stannite-type Cu₂CdSnTe₄, +1.2% biaxial strain in the (110) plane
functional: BEEF-vdW
energy relative to the unstrained structure: 1.901 meV/atom
average of the two in-plane principal stresses (tension taken as positive): 0.821 GPa

B6NP5 (Pmm2), +3% biaxial strain in the (001) plane, other dimensions held
functional: PET-MAD-S 1.6 (machine-learned potential)
energy relative to the unstrained structure: 25.54 meV/atom
average of the two in-plane principal stresses (tension taken as positive): 12.01 GPa

tetraindium tritelluride (In₄Te₃) (Pnnm, #58), -4.5% biaxial strain in the (100) plane
functional: r²SCAN
energy relative to the unstrained structure: 30.23 meV/atom
average of the two in-plane principal stresses (tension taken as positive): -3.348 GPa

TiVFeCo (F4̄3m, #216), +1.6% biaxial strain in the (001) plane, other dimensions held
functional: MACE-MPA-0 (machine-learned potential)
energy relative to the unstrained structure: 6.609 meV/atom
average of the two in-plane principal stresses (tension taken as positive): 5.179 GPa

VW₃ (Immm, #71), -1.6% biaxial strain in the (010) plane
functional: SevenNet-l3i5 (machine-learned potential)
energy relative to the unstrained structure: 8.316 meV/atom
average of the two in-plane principal stresses (tension taken as positive): -5.472 GPa

Ta₂Co (I4/mcm, #140), -1% biaxial strain in the (110) plane
functional: PBEsol
energy relative to the unstrained structure: 3.241 meV/atom
average of the two in-plane principal stresses (tension taken as positive): -3.377 GPa

MgPb₃S₄ (C2/m, #12), +2% biaxial strain in the (001) plane
functional: PET-OMat-S (machine-learned potential)
energy relative to the unstrained structure: 5.419 meV/atom
average of the two in-plane principal stresses (tension taken as positive): 1.717 GPa

HfNbF₆ (Fm3̄m, #225), +1% biaxial strain in the (111) plane, other dimensions held
functional: CHGNet 0.3.0 (machine-learned potential)
energy relative to the unstrained structure: 2.647 meV/atom
average of the two in-plane principal stresses (tension taken as positive): 2.270 GPa

ZrSiC₂ (P3m1, #156), -1.5% biaxial strain in the (0001) plane
functional: MACE-MPA-0 (machine-learned potential)
energy relative to the unstrained structure: 3.884 meV/atom
average of the two in-plane principal stresses (tension taken as positive): -3.139 GPa

In₂Al₃As₃Sb₂ (Imm2, #44), +1.5% biaxial strain in the (001) plane, other dimensions held
functional: PBEsol
energy relative to the unstrained structure: 4.775 meV/atom
average of the two in-plane principal stresses (tension taken as positive): 1.823 GPa

NaSrSb (P63/mmc), -0.5% uniaxial strain along [1-100]
functional: rSCAN
energy relative to the unstrained structure: 0.020 meV/atom
axial stress under uniaxial loading (tensile positive): -0.037 GPa

rhombohedral barium bismuth oxide (R3̄, #148), -3% uniaxial strain along [0001], other dimensions held
functional: CHGNet 0.3.0 (machine-learned potential)
energy relative to the unstrained structure: 5.972 meV/atom
axial stress under uniaxial loading (tensile positive): -3.926 GPa

UCuSn (P63/mmc), +3% biaxial strain in the (0001) plane
functional: CHGNet 0.3.0 (machine-learned potential)
energy relative to the unstrained structure: 5.922 meV/atom
average of the two in-plane principal stresses (tension taken as positive): 3.021 GPa

Cs2NaZnF6 (Fm-3m), -0.5% biaxial strain in the (111) plane
functional: HSE06
energy relative to the unstrained structure: 0.180 meV/atom
average of the two in-plane principal stresses (tension taken as positive): -0.361 GPa

Hf2SnSSe5 (P3m1), -1% biaxial strain in the (0001) plane
functional: rev-vdW-DF2
energy relative to the unstrained structure: 2.279 meV/atom
average of the two in-plane principal stresses (tension taken as positive): -1.429 GPa

ordered Mg₀.₂₅Hg₀.₇₅S (R3m, #160), +1.6% biaxial strain in the (0001) plane
functional: AM05
energy relative to the unstrained structure: 3.822 meV/atom
average of the two in-plane principal stresses (tension taken as positive): 1.579 GPa

Fe3PtNi2 (Cmmm), +2.4% shear strain between [001] and [100]
functional: EAM (force field)
energy relative to the unstrained structure: 1.876 meV/atom
stress in shear: 2.174 GPa

YbLa2O4I (P4/mmm), +2% biaxial strain in the (001) plane
functional: PET-OMat-S (machine-learned potential)
energy relative to the unstrained structure: 8.769 meV/atom
average of the two in-plane principal stresses (tension taken as positive): 3.467 GPa

L12 TiAl3 (Pm-3m), -1.5% biaxial strain in the (001) plane
functional: EAM (force field)
energy relative to the unstrained structure: 4.342 meV/atom
average of the two in-plane principal stresses (tension taken as positive): -2.889 GPa

Ni5AgIn9 (P31m), +2% biaxial strain in the (0001) plane, other dimensions held
functional: HSE06
remark: doubtful
energy relative to the unstrained structure: 10.11 meV/atom

Mg₂SnCdSe₄ (C2/m, #12), +0.75% biaxial strain in the (010) plane
functional: PBEsol
energy relative to the unstrained structure: 0.816 meV/atom
average of the two in-plane principal stresses (tension taken as positive): 0.832 GPa

CdZn4O5 (Immm), +1.5% uniaxial strain along [010]
functional: SevenNet-l3i5 (machine-learned potential)
energy relative to the unstrained structure: 0.816 meV/atom
axial stress under uniaxial loading (tensile positive): 1.566 GPa

BaCrS₂ (P4/nmm, #129), +3% biaxial strain in the (001) plane, other dimensions held
functional: PBEsol
energy relative to the unstrained structure: 19.31 meV/atom
average of the two in-plane principal stresses (tension taken as positive): 4.287 GPa

D019 Fe₃Ga, +1.5% biaxial strain in the (0001) plane
functional: PBEsol
remark: doubtful
energy relative to the unstrained structure: 5.474 meV/atom

Ag₂Li₂TiS₄ (I4̄2m, #121), +2% uniaxial strain along [001]
functional: PET-OMat-S (machine-learned potential)
energy relative to the unstrained structure: 0.832 meV/atom
axial stress under uniaxial loading (tensile positive): 0.659 GPa

Ti₂Cu₃ (Cmcm, #63), +1.5% shear strain between [001] and [100]
functional: EAM (force field)
remark: doubtful: it relaxed to a cell whose proportions differ from the given one's by over 8%
energy relative to the unstrained structure: 0.791 meV/atom
stress in shear: 1.199 GPa

C6H14N4O6 (P21/c), +4.5% biaxial strain in the (100) plane
functional: rVV10
energy relative to the unstrained structure: 2.291 meV/atom
average of the two in-plane principal stresses (tension taken as positive): 0.864 GPa

ε-dititanium nitride, -1.5% uniaxial strain along [001]
functional: GFN1-xTB (tight binding)
energy relative to the unstrained structure: 1.749 meV/atom
axial stress under uniaxial loading (tensile positive): -3.365 GPa

Zn₃Hg₂S₄Te (Imm2, #44), +1.6% biaxial strain in the (001) plane
functional: Stillinger-Weber (force field)
energy relative to the unstrained structure: 3.568 meV/atom
average of the two in-plane principal stresses (tension taken as positive): 1.518 GPa

tantalum disulphide (TaS₂), free-standing 2D crystal, +1.2% uniaxial strain in its plane, at right angles to a shortest lattice vector
functional: MACE-MPA-0 (machine-learned potential)
energy relative to the unstrained structure: 1.118 meV/atom
uniaxial membrane stress (negative in compression): 0.932 N/m

TlCu3Se2 (C2/m), +3% biaxial strain in the (001) plane
functional: PBEsol
energy relative to the unstrained structure: 6.645 meV/atom
average of the two in-plane principal stresses (tension taken as positive): 1.822 GPa

Cr7Ge (Pm-3), -2% biaxial strain in the (111) plane
functional: PET-OMat-S (machine-learned potential)
energy relative to the unstrained structure: 10.79 meV/atom
average of the two in-plane principal stresses (tension taken as positive): -7.516 GPa